Computed values

Task: estimate the PBE+D3(BJ) result for a nanosheet of SnTaSe<sub>4</sub> [P2/m, #10] (number of layers: 2).
Answer: avg. NN distance r<sub>NN</sub> 2.610 Å, separation of the outermost nuclei along the surface normal 9.120 Å and mean interlayer d-spacing 5.951 Å

Task: estimate the HSE result for Bi<sub>2</sub>Ca<sub>2</sub>Sr<sub>2</sub>O(100) surface [Imm2, #44] (9.6 Å thick).
Answer: theoretical E<sub>g</sub> 0.6 eV

Task: estimate the PET-OMat-S (machine-learned potential) result for W<sub>2</sub>Nb [I4/mmm, #139].
Answer: V/N 17 Å^3/atom

Task: estimate the optB88-vdW result for AlAg(11-20) surface [R-3m, #166] (4.4 Å thick) (remark: doubtful: it includes the strain energy of another functional's geometry).
Answer: surface energy γ 1.0 J/m^2